Computed values

Calculations on titania (space group Pnma) with DFT-LDA (remark: doubtful: it includes the strain energy of another functional's geometry) yield a total-energy difference E − E_Pbca of 99.52 meV per atom.